Relaxed structures from a DFT study of Al on Y's site next to Si on Y's site in Y2O3 (Ia-3)

They can include metastable forms and reference structures, such as a clean host or a free molecule. Learned potentials proposed many of the starting structures, and made any amorphous part.

A periodic cell (AlO96SiY62, charge -1), relaxed in r2SCAN:
160
Lattice="0 -10.6089 -10.6089 10.6089 0 10.6089 -10.6089 -10.6089 0" pbc="T T T"
O -1.609 -11.904 -9.452
O -4.153 -14.309 -9.319
O -6.589 -17.096 -9.002
Y -7.965 -18.569 -7.959
Y -4.958 -15.943 -7.959
Y -2.636 -13.306 -7.952
Y -0.361 -10.623 -7.957
O -6.576 -14.806 -6.955
O -4.089 -11.791 -7.047
O 1.254 -9.457 -6.913
O -6.477 -19.615 -6.574
O -4.172 -17.546 -6.58
O -1.199 -12.206 -6.568
O -9.017 -17.19 -6.462
O -3.685 -14.662 -6.471
O -1.632 -9.342 -6.471
Y -5.328 -13.284 -5.661
Y -0.014 -7.959 -5.657
Y -2.636 -16.295 -5.327
Y -7.955 -15.562 -5.321
Y -2.708 -10.947 -5.329
Y 2.642 -10.262 -5.303
Y -5.309 -18.576 -4.956
Y 0.012 -13.237 -4.942
O -6.924 -17.197 -4.157
O -1.596 -14.647 -4.168
O -3.72 -19.962 -4.119
O -4.146 -12.216 -4.064
O 1.622 -11.857 -4.107
O -3.659 -9.318 -4.13
O -1.209 -17.564 -4.025
O -6.442 -14.342 -4.038
O 1.155 -8.985 -4.03
O -1.151 -6.9 -4.033
O -4.036 -17.09 -3.703
O -9.324 -14.745 -3.699
O -1.287 -11.739 -3.703
O 4.016 -9.464 -3.682
O 1.285 -14.682 -3.627
Y -2.651 -18.58 -2.651
Y -5.627 -15.915 -2.674
Y -0.333 -15.934 -2.69
Y -2.639 -13.264 -2.671
Y -7.935 -13.221 -2.699
Y -4.956 -10.587 -2.678
Y 2.652 -7.951 -2.657
Y -0.34 -5.291 -2.658
Y 2.665 -13.219 -2.582
Y 0.351 -10.596 -2.633
Y 5.637 -10.615 -2.638
Y -2.654 -7.94 -2.649
O -1.29 -20.076 -1.583
O 1.272 -17.068 -1.602
O -4.015 -14.752 -1.618
O -6.561 -11.752 -1.618
O -1.248 -9.415 -1.583
O 1.274 -6.452 -1.58
O 4.034 -11.701 -1.46
O -1.147 -14.312 -1.288
O -9.428 -12.237 -1.269
O -4.138 -8.999 -1.282
O 4.167 -6.905 -1.3
O -1.157 -3.697 -1.274
O -1.61 -17.194 -1.162
O -6.892 -14.613 -1.185
O 1.181 -12.158 -1.225
O -3.681 -11.879 -1.186
O 6.919 -11.888 -1.159
O 1.606 -9.317 -1.161
O 6.451 -9.022 -1.243
O 3.726 -14.584 -1.081
O -1.575 -6.574 -1.137
Y -5.287 -13.247 -0.36
Y -0.004 -18.572 -0.346
Y 5.334 -13.195 -0.266
Y 0.029 -7.968 -0.308
Y 2.664 -5.583 -0.068
Y 2.654 -16.252 0.003
Y -2.645 -15.58 -0.009
Y -7.957 -10.959 -0.009
Y -2.642 -10.267 -0.008
Y 7.94 -10.291 0.014
Y -2.647 -4.967 0.008
Y 2.674 -10.812 0.134
Y 0.022 -13.256 0.342
Y -5.319 -7.967 0.33
Y 5.294 -7.972 0.328
Y 0.013 -2.672 0.351
O -1.617 -11.905 1.138
O 3.394 -8.898 1.138
O -3.719 -6.591 1.13
O 6.888 -6.626 1.15
O 1.62 -14.633 1.169
O -6.925 -9.341 1.166
O 1.612 -4.057 1.168
O 1.148 -17.528 1.277
O -4.159 -14.333 1.266
O -6.452 -12.218 1.263
O -1.142 -8.99 1.276
O 9.389 -9.01 1.282
O 1.427 -7.002 1.401
O 4.382 -11.789 1.538
O 4.007 -6.425 1.527
O -1.28 -14.765 1.601
O 1.306 -11.771 1.61
O -4.045 -9.479 1.577
O -1.255 -4.172 1.616
O 1.269 -1.159 1.605
O 6.423 -9.593 1.668
Si 2.882 -7.659 2.228
Y 0.343 -15.906 2.647
Y -2.663 -13.267 2.642
Y -5.656 -10.613 2.648
Y -2.67 -7.98 2.646
Y 2.68 -13.211 2.706
Al 5.354 -10.681 2.712
Y -0.352 -10.62 2.688
Y 7.91 -7.983 2.678
Y 5.629 -5.3 2.672
Y 2.653 -2.651 2.653
Y 0.379 -5.336 2.762
O -1.345 -6.486 3.615
O -4.052 -11.785 3.695
O 9.312 -6.488 3.677
O 4.023 -4.144 3.701
O 1.119 -9.694 3.91
O 1.157 -14.302 4.017
O -1.198 -12.255 4.032
O 6.462 -6.894 4.015
O 1.161 -3.588 4.022
O 4.768 -9.665 4.059
O -1.712 -9.363 4.118
O 6.895 -4.036 4.142
O 3.687 -1.271 4.148
O 3.51 -12.166 4.386
O 1.217 -6.309 4.541
Y 0.028 -8.027 4.97
Y 5.287 -2.654 4.97
Y 2.742 -10.297 5.179
Y -2.671 -10.966 5.303
Y 7.953 -5.644 5.307
Y 2.639 -4.956 5.352
Y 5.293 -8.04 5.534
Y 0.023 -13.221 5.645
O 1.601 -11.85 6.499
O 3.734 -6.572 6.453
O 9.008 -4.022 6.46
O 1.17 -8.976 6.636
O 4.158 -3.655 6.635
O 6.445 -1.613 6.593
O -1.28 -11.758 6.914
O 4.046 -9.42 6.899
O 6.591 -6.457 6.907
Y 0.368 -10.595 7.946
Y 2.663 -7.951 7.919
Y 4.978 -5.298 7.962
Y 7.961 -2.652 7.955
O 6.575 -4.11 9.036
O 4.151 -6.885 9.338
O 1.613 -9.331 9.47
